First-principles data

- NdTiTaO6 (P312): r2SCANh (remark: 4f moments left out) net spin moment 0.00 μB/atom
- silicon carbide (SiC) (No. 173), (10-10) surface plane: r²SCAN surface energy γ 2.57 J/m² [expt.: SiC (hexagonal, P63mc): mean surface energy 3 J/m²]
- Sc4MgB4ON2 (R3m): r²SCAN ρel-ph (T = 300 K, lowest-resistivity direction) 38.60 μΩ cm
- Li1 Mo1 O2 (No. 166): r2SCAN+U cell volume per atom 10.2 Å3/atom
- Br5 Na2 Sb1 (No. 5): a fit to the RPA's screening (on r2SCAN's bands) screening wave vector 1.10 Å⁻¹
- As4 Cd1 Ge1 In2 (No. 82): rev-vdW-DF2 formation energy -0.12 eV atom⁻¹
- Hf2Co3Ni (R-3m), double counting: fixed, bands: r2scan, kelvin: 600: r2SCAN+DMFT at 600 K with a fixed double counting sensitivity of the electrical resistivity to a factor-of-ten decrease in the assumed scattering rate 79 %
- LiAgSc2S4 (Imma): r²SCAN formation energy -1.70 eV atom⁻¹